Q: What does PET-OMat-S (machine-learned potential) give for tetragonal ordered SrMg0.5Zn0.5 in P4/mmm ([100], [001] shear strain component = +2.25%)?
A: The strain-induced change in total energy is 1.020 meV per atom and the shear component of the stress tensor is 0.430 GPa.

Q: What does DFT-LDA give for tetragonal PtS in P42/m (under biaxial strain of -0.75% in the (001) plane)?
A: The strain-induced change in total energy is 1.530 meV per atom and the mean in-plane stress σ_∥ (positive = tensile) is -1.996 GPa.

Task: estimate the GGA-PBEsol result for tetragonal RuAl2 in I4/mmm (+2.25% [001] uniaxial strain).
Answer: strain-induced change in total energy 4.437 meV per atom and uniaxial normal stress (compression negative) 4.483 GPa

Task: estimate the GGA-PBEsol result for TaRu3Ge2 in P4/mmm (+1.6% uniaxial strain along [001], other dimensions held) (remark: doubtful).
Answer: strain-induced change in total energy 4.188 meV per atom

Task: estimate the Tersoff (force field) result for 4H-SiC in P63mc (+4.5% shear strain between [0001] and [1-100]).
Answer: strain-induced change in total energy 10.42 meV per atom and shear component of the stress tensor 7.145 GPa

Task: estimate the optB88-vdW result for BeLiVO4 in I-4 (+0.75% biaxial strain in the (100) plane).
Answer: strain-induced change in total energy 0.228 meV per atom and mean in-plane stress σ_∥ (positive = tensile) 0.908 GPa

Task: estimate the PET-OMat-S (machine-learned potential) result for tetragonal CaCuO2 in P4/mmm (under biaxial strain of +0.8% in the (110) plane).
Answer: strain-induced change in total energy 1.241 meV per atom and mean in-plane stress σ_∥ (positive = tensile) 2.029 GPa

Q: What does DFT-LDA give for beta-Ga2O3 in C2/m (-1% biaxial strain in the (001) plane)?
A: The strain-induced change in total energy is 2.172 meV per atom and the mean in-plane stress σ_∥ (positive = tensile) is -3.292 GPa.